{"compound": "tetragonal BaSr2BN3", "space_group": "P4/mmm, No. 123", "method": "HSE06", "theoretical Eg^dir [eV]": 1.002}
{"compound": "monoclinic Pb2CaSrTeS3", "space_group": "Pm, No. 6", "method": "PET-OMat-S (machine-learned potential)", "formation energy [eV/atom]": -1.22}